- Sn2Ge2SeS7, sheet: LAK (remark: doubtful: it includes the strain energy of another functional's geometry) alloy formation energy referenced to the corresponding SnGeSe₄ and SnGeS₄ sheets 0.479 meV atom⁻¹
- SnGeSe₃S, freestanding sheet: PBE+D3(BJ) (remark: doubtful: it includes the strain energy of another functional's geometry) alloy formation energy referenced to the corresponding SnGeSe₄ and SnGeS₄ sheets -0.154 meV atom⁻¹
- Sn₂Ge₂Se₃S₅, freestanding sheet: PBE (remark: doubtful: it includes the strain energy of another functional's geometry) alloy formation energy referenced to the corresponding SnGeSe₄ and SnGeS₄ sheets -0.653 meV atom⁻¹